DFT results

- bare TiN(100) against amorphous SiO$_{2}$ terminated by 4.1 OH per nm², initial uptake of bis(cyclopentadienyl)dihydridomolybdenum with no inhibitor, precursor partial pressure 10 Pa: transition-state theory on optB88-vdW//r2SCAN+rVV10 (no better than guessing on published processes) (remark: r2SCAN+rVV10 missed its lab check on sticking probabilities; first steps on ideal surfaces, not a film's selectivity; one patch of a glass that a learned potential made; the slab has a lower form; this approach missed its lab check on selectivity; uptake on SiO2 may be too high; uptake on TiN(100) may be too high) log₁₀ of the uptake-rate ratio of TiN(100) to SiO$_{2}$ at 350 °C 3.1